Calculated properties

formula  space group  case  method  remark  result
Sn-substitutional P in freestanding ML 1T-SnS2  -  -  r2SCAN+rVV10  not checked against measurements  formation energy when neutral (from black P and α-Sn) 2.23 eV
2×1-reconstructed Si(001) with rebonded SB steps, otherwise H-terminated  -  reaction GaCl3(g) → GaCl2* + Cl* (dissociative adsorption) at two neighbouring rebonded atoms at a step's foot (bare Si and bare Si), surface supercell of 4.73 nm²  rev-vdW-DF2//r2SCAN+rVV10  not checked against measurements  reaction energy ΔE, separated reactants → product -3.09 eV
pristine (111) facet of Cu  -  ordered monolayer of the thiol C18H38S (R-SH → RS* + ½ H2, R = octadecyl), 4.55 molecules per square nanometre, with 1 in the computational cell  rev-vdW-DF2  not checked against measurements  Φ_bare 5.09 eV
gaseous TiCl3(NH3)  -  name: amminetrichlorotitanium  ωB97M-V without VV10//ωB97X-D3(BJ)  not checked against measurements  mean static electronic polarizability ⟨α⟩ 14.0 Å³
monoclinic HfO2  P21/c  Al on Hf's site next to a vacancy of O, charge +2, spin 1/2, on the O site with 3 Hf at a mean 2.08 Å, about C1 symmetry, nucleus: O with 1 Al at 1.86 Å and 1 Hf at 2.13 Å, with the most spin  hybrid DFT (HSE06)  -  Fermi contact hyperfine coupling a_iso of ¹⁷O -53.3 MHz; ¹⁷O anisotropic HFCC A_aniso (A∥ = A_iso + 2A_aniso) -124 MHz; ¹⁷O NQCC -12.5 MHz; η 0.21; net unpaired spin inside the atomic Voronoi polyhedron 0.810 electrons; l = 0 projected spin population in the atom's PAW sphere 0.013 electrons
zinc-blende SiGe  -  Mn atom occupying a Si lattice site, ordered alloy, ground-state structure in each charge state  hybrid DFT (HSE06)  it may have changed its form; not checked against measurements  ε(-1/-2) − E_VBM for the lowest-energy orientation under [110] uniaxial stress at -1% strain 0.680 eV
rhodium silicide (RhSi)  #62  interstitial Rh, lowest-energy non-dumbbell interstitial found, in an open site  DFT (r2SCAN)  -  relaxation volume in a 96-site supercell 19.5 Å³; Q_Bader(Rh_i) -1.69 e
clean (0001) surface of ruthenium  -  reaction RuO4 → RuO3* + O* at a full inhibitor layer of butylphosphonic acid (bound by BuPO3H2 → PC4H10O3* + ½ H2; 5.7 per nm²), 1.57 nm² supercell, gas pressure 10 Pa  transition-state theory on r2SCAN+rVV10  not checked against measurements; each molecule is taken to wait as the bound ion; from a constrained structure, not a true saddle; includes a rearrangement of the surface; other bonds change too; the adsorbed precursor is ionized, so this holds only at about one per cell; the inhibitors move aside, over an unknown barrier; the reference layer relaxed to a lower form; the top may be a constrained point on the way into the layer; with estimated vibrations  base-10 logarithm of the per-site net rate in s⁻¹ at 150 °C, assuming no competing reactions -13.2; base-10 logarithm of the per-site net rate in s⁻¹ at 250 °C, assuming no competing reactions -9.6; base-10 logarithm of the per-site net rate in s⁻¹ at 350 °C, assuming no competing reactions -7.9
one Hf atom filling a single Co vacancy 3.0 Å beneath the Co/Si-terminated (100) facet of CoSi  -  -  BEEF-vdW on rescaled rev-vdW-DF2 geometries  the same calculation in rev-vdW-DF2 missed its lab check on pure metals  energy of segregation from the corresponding site 4.3 Å deep to this site (negative if favorable) -0.92 eV
amorphous InGaZnO4  -  O atom (neighbours Ga at 1.90 Å (which has 4 O), In at 2.24 Å (5 O), In at 2.25 Å (6 O), In at 2.37 Å (5 O)), quenched, defect-free, sample ID 3, 1 eV broadening applied, energy calibrant: measured ZnO peak  r2SCAN with a full core hole  such values missed their lab check; a learned potential made the glass  X-ray absorption onset E_onset at the O K edge (0.25 Mb criterion) 531.92 eV; O K-edge XAS centroid (528–548 eV) 538.12 eV; E_peak (O K-edge XAS, peak 1 of 3) 533.5 eV; energy of the 2nd of 3 maxima in the oxygen K-edge X-ray absorption spectrum 537.3 eV; position of the 3rd of 3 oxygen K-edge X-ray absorption peaks 546.0 eV
rock-salt YS  Fm-3m  r2SCAN structure  DFT (PBEsol)  -  ρ₀ × λ, isotropic constant electron mean free path 9.99 ×10⁻¹⁶ Ω m²
gas-phase reaction PbCl2 → PbCl + Cl  -  -  a collision-limit estimate on CCSD(T)//PBE0-D3(BJ)  not checked against measurements; spin-orbit coupling is treated only roughly  upper-bound log10 k(p→∞) at 200 °C, with k in s⁻¹ -19.5; upper-bound log10 k(p→∞) at 300 °C, with k in s⁻¹ -13.3; upper-bound log10 k(p→∞) at 400 °C, with k in s⁻¹ -9.0
the second intermediate in the aqueous cleavage of the Si-O bond of Si-OH at a corner of the cage Si4O6, whose other corners bear H (a cluster model of SiO2) by F⁻  -  3 further explicit waters, etchant at 1 mol/L, associative path; at this point: adduct  ωB97M-V/SMD//B3LYP-D4  -  WBI of the Si–O bond to the leaving group 0.58; IAO net charge q(Si) of the central atom 1.84 e; IAO partial charge of the leaving oxygen atom -0.89 e; Wiberg bond index of the newly formed Si–F bond 0.50
B2 LuHg  -  after r2SCAN structural relaxation  r2SCAN + Boltzmann transport with a constant relaxation time  this method missed its lab check on Hall coefficients for a constant mean free path  ordinary Hall coefficient R_0 in the weak-field limit at 295 K (negative for electron-like carriers) 0.323 ×10⁻¹⁰ m³/C
diamond (carbon)  -  Si in an interstitial position  hybrid DFT (HSE06)  a lower state may be missing; this method missed its lab check  most positive stable charge 1 e
an O vacancy in amorphous In-Ga-Zn oxide (In:Ga:Zn = 1:3:6)  -  154-atom sample no. 7  HISS  a learned potential made the glass; not checked against measurements  long-range diffusion barrier relative to the most stable site, q = +2 2.13 eV